crystal & space group & measured & functional & result \\
\hline
alpha-NaVO3 & C2/c & formation enthalpy -1191.6 kJ/mol (monoclinic, 298 K) & rVV10 & formation energy -2.5 eV/atom \\
A15 niobium-three-tin & Pm$\bar{3}$n, #223 & Debye temperature 228 K (calorimetric, low-temperature limit) & GGA-PBEsol & longitudinal speed of sound 5.00 km/s; transverse speed of sound 2.00 km/s; Debye temperature 257 K \\